Formula, Symmetry, Case, experiment, Method, Remark, Result
Ta2NbGe6, C222, "Si substituting for Ge (next to 5 Ge, 3 Nb and 2 Ta), 4.17% Si", -, PBEsol, -, lattice constant a 4.933 Å; lattice constant b 8.546 Å; lattice constant c 6.738 Å; mean distance from the doped site to its 10 nearest neighbours 2.750 Å; change in volume per atom -0.349 %
rock salt yttrium arsenide, -, "neutral H_i center, 32-atom simulation cell, Y-rich chemical potentials", -, SevenNet-0 (machine-learned potential), -, defect formation energy 0.28 eV
SnSi5C6, "C2, #5", "neutral C_i center, 36-site supercell, all Δμ = 0 relative to the elemental phases", -, PBEsol, doubtful, defect formation energy 5.72 eV
MnCd2S3, "Imm2, #44", -, -, MACE-MPA-0 (machine-learned potential), -, bulk modulus 52 GPa
(010) BiIn2Ag3O6 surface, "C2/m, #12", t_film = 15.3 Å, -, PBEsol+D3(BJ), -, ionization energy 4.99 eV
Co6TaTi, "P4/mmm, #123", -, -, PBE, -, volume 11.9 Å³/atom
(010) TiGeSi surface, "Imm2, #44", t_film = 7.0 Å, -, LDA, doubtful: it includes the strain energy of another functional's geometry, surface energy 1.92 J/m2
cadmium telluride (CdTe), -, "slab model of the (10-10) surface, ca. 12 Å thick, outermost tellurium exchanged for sulfur", -, PBEsol, -, electron affinity 4.50 eV
aluminum nitride (AlN), "Fm-3m, #225", "(001) surface plane, t_film = 4.0 Å", AlN (P63mc): electron affinity = 1.9 eV, rVV10, -, electron affinity 2.40 eV
(100) θ-alumina surface, -, t_film = 17.2 Å, Al2O3 (phase not stated): mean surface energy = 0.9 J/m², PBEsol, -, surface energy 0.76 J/m2
CZTS (Cu2ZnSnS4), "I-4, #82", "neutral V_Sn center, cell size N_atoms = 32", -, r2SCAN, -, mean outward shift of the defect site's first shell of neighbours -0.063 Å; largest shift of a host atom 0.169 Å
(010) orthorhombic calcium fluoride surface, -, t_film = 7.1 Å, "CaF2 (Fm-3m): ionisation energy = 11.96 eV (printed as work function, Fermi energy plus half the gap)", PBEsol, -, ionization energy 7.88 eV
(001) rock salt potassium iodide surface, -, t_film = 10.5 Å, KI (Fm-3m): ionisation energy = 7.19 eV (photoelectric threshold), PBEsol, -, ionization energy 5.71 eV
SiGeC2, P-4m2, -, -, PBE, -, bulk modulus 196 GPa
(0001) hexagonal lanthanum oxide surface, "P-3m1, #164", t_film = 12.4 Å, -, PBE, -, surface energy 0.63 J/m2
Cd3Se2Te, Cmc21, -, -, r2SCAN, -, lattice constant a 4.443 Å; lattice constant b 23.05 Å; lattice constant c 7.248 Å; density 5.573 g/cm³; mean distance to the nearest neighbour 2.687 Å; shortest distance between two atoms 2.656 Å